First-principles data

crystal & space group & case & method & remark & result \\
\hline
intermetallic La₄Au₃Ag & Pmm2, No. 25 & - & SevenNet-0 (machine-learned potential) & - & Voigt–Reuss–Hill shear modulus 9.14 GPa; E_VRH 26.03 GPa; Voigt-Reuss-Hill Poisson ratio ν_VRH 0.424; longitudinal sound speed in the polycrystalline material 2.749 km s⁻¹; transverse sound velocity vt of the polycrystalline aggregate 0.999 km s⁻¹; Debye characteristic temperature from elastic data 110.7 K \\
PbSnMgTe3 & C2/m & C2 order with 57% unlike pairs & HSE06 & doubtful: a label or description may not fit the structure that was computed & lowest photon energy hν with α ≥ 10 μm⁻¹ 1.567 eV; optical reflectance for 589 nm light 48.04 %; refractive index at 589 nm 4.669; imaginary refractive index (589 nm) 1.950; refractive index at 193 nm 1.540; imaginary refractive index (193 nm) 1.810 \\
L12 Fe₃Ge & - & - & PBEsol & - & orbital contribution to the magnetic moment of the most magnetic element 0.054 μ_B \\
CdLi₂SiTe₄ & I4̄2m, No. 121 & uniaxially strained by -2.25% along [001], zero transverse strain & B3LYP & - & computed band gap 2.5 eV \\
NpSi (neptunium silicide) & P2₁/m, No. 11 & - & LDA & - & net spin moment 0.0 μB per atom \\
intermetallic TaMoCo₅Ru & P4/mmm, No. 123 & - & r2SCAN+rVV10 & doubtful: a missing or small moment may come from starting with too little spin, or none & density of electronic states g(E) within roughly 0.2 eV on either side of the Fermi level 0.700 states/eV per atom \\
CoNiCl₆ (cobalt nickel chloride) & P3̄1m, No. 162 & ε_[0001] = +3%, uniaxial & r2SCAN+rVV10 & - & spin polarization near the Fermi level 98.36 %; maximum local spin moment 1.052 μ_B \\
Pt₃S₄Se₆Ta₂ & P3m1, No. 156 & - & r2SCAN+D3(BJ) & - & density of electronic states g(E) within roughly 0.4 eV on either side of the Fermi level 0.303 states/eV per atom \\
AsBaO₆Sb & P312, No. 149 & - & MACE-MPA-0 (machine-learned potential) & - & cell volume per atom 15 Å3/atom \\
Hg2GeTe4 & I-4 & - & MACE-MPA-0 (machine-learned potential) & - & bulk modulus B 20 GPa \\
Sn3SiO8 & C222 & - & BLYP & - & directional harmonic mean hole mass ⟨1/mh*⟩⁻¹ 3.059 m_0 \\
wolframite indium niobate & - & under biaxial strain of +1% in the (001) plane & r2SCAN & doubtful & me* 1.13 m_0 \\